DFT results

When CoHfNiSi₂ (space group I4̄m2) is calculated with MACE-MPA-0 (machine-learned potential), the E − E(Cccm ordering) is 5.259 meV/atom.